Calculated properties

| Crystal | Functional | Binding energy E_bind [eV] | Program/erase window [V] | Common logarithm of the retention lifetime in seconds | log10 erase time (s) |
|---|---|---|---|---|---|
| three-coordinated O vacancy next to Sn and Sr dopants in the HfO2 layer of a HfO2 (3 nm)/SiO2 (2.6 nm) stack | r2SCAN (Freysoldt) | 2.80 | 4.66 | 4.84 | -1.14 |